Computed values

- GeC (P-6m2), neutral Ge vacancy, 36-atom cell: HSE06 hybrid DFT computed gap between filled and empty levels 0.034 eV
- CuAu-I-type Ga2SbAs: GGA-PBEsol density 5.458 g/cm³, mean distance to the nearest neighbour 2.523 Å, mean distance from Sb to its 4 nearest neighbours 2.612 Å, mean distance from As to its 4 nearest neighbours 2.493 Å
- CaLi2, (10-10) film, about 11 Å thick, with Sr for the outermost Ca: BLYP work function 2.2 eV
- Mg2STe (P3m1, no. 156): GGA-PBEsol mean electronic relative permittivity 5.057, long-wavelength refractive index (mean over directions) 2.249, birefringence (extraordinary less ordinary index) 0.028
- WMoSe4 (Pmma, no. 51), two-dimensional structure, 2 layers: optB88-vdW hole mass (harmonic mean over directions) 1.314 m_e
- KNi2Se2 (I4/mmm, no. 139): WC density of states within about 0.2 eV of the Fermi level 1.190 states/eV per atom
- Bi2Sb2Se3Te3 (C2/m), sheet, 1 layer: r2SCAN+D4 electron affinity 4.5 eV
- sperrylite (PtAs2): GGA-PBE computed gap between filled and empty levels 0.111 eV, computed widest gap near the Fermi level 0.247 eV; vs experiment: band gap = 0.8 eV (thermal gap)
- InBi (Immm, no. 71): GGA-PBE density of states within about 0.4 eV of the Fermi level 0.477 states/eV per atom
- PtPdGeSi (Pmn21): MACE-MPA-0 (machine-learned potential) energy of formation -0.6 eV/atom
- tetragonal scheelite KO4I, (001) facet, 13.0 Å film: GGA-PBEsol (remark: doubtful: it includes the strain energy of another functional's geometry) surface energy 0.2 J/m2
- Pb5Se3Te2 (C2/m, no. 12), (100) facet, 12.9 Å film: HSE06 hybrid DFT ionization energy 5.0 eV